| Formula | Space group | Functional | Optical dielectric constant ε∞ calculated with HSE06 |
|---|---|---|---|
| GeSe | Cmc21 | HSE06, on the structure from r2SCAN+D4 | 21.12 |
| rhombohedral NaBO₂ | R3̄m | HSE06, on the structure from r2SCAN | 2.08 |
| Bi2Ti2O7 | Fd-3m | HSE06, on the structure from r2SCAN+rVV10 | 6.64 |
| InMo3Tc3Se8 | R3 | HSE06, on the structure from r2SCAN+rVV10 | 15.08 |
| cubic TiSe₃O₈ | Ia3̄ | HSE06, on the structure from r2SCAN+rVV10 | 4.63 |
| triclinic SrGeO₃ | P1̄ | HSE06, on the structure from r2SCAN | 2.90 |
| cubic Gd₂Te₂O₇ | Fd3̄m | HSE06, on the structure from r2SCAN | 6.00 |
| orthorhombic SbBrF₂ | Pca2₁ | HSE06, on the structure from r2SCAN+D4 | 3.23 |